First-principles data

| formula | case | theory | result |
|---|---|---|---|
| gas-phase reaction Rh(hfac)(CO)₂ + HI → RhH(hfac)I(CO)₂ | hfac: hexafluoroacetylacetonate | ωB97X-D3(BJ) | atomic charge of Rh in the first reactant from Hirshfeld population analysis 0.25 e; I–H interatomic distance for the bond undergoing reaction in the second reactant 1.61 Å; Mayer bond index for the I-H bond that reacts in the second reactant 0.99; charge on the iodine centre in the second reactant by Hirshfeld partitioning -0.06 e |
| oxidative addition RhCl(CO)(g) + SiHCl₃(g) → RhH(SiCl₃)Cl(CO)(g) | - | ωB97X-D3(BJ) | atomic charge of Rh in the first reactant from Hirshfeld population analysis 0.40 e; Si–H interatomic distance for the bond undergoing reaction in the second reactant 1.47 Å; Mayer bond index for the Si-H bond that reacts in the second reactant 0.94; charge on the silicon centre in the second reactant by Hirshfeld partitioning 0.35 e |